With G0W0@ωB97X-D3(BJ)//ωB97X-D3(BJ), we obtain for gaseous Sc(NHMe)3 (name: tris(methylamido)scandium) (remark: not checked against measurements) a binding energy of occupied level 13, counted from the highest, with levels of like energy grouped of 26.0 eV and a binding energy of occupied level 14, counted from the highest, with levels of like energy grouped of 37.5 eV.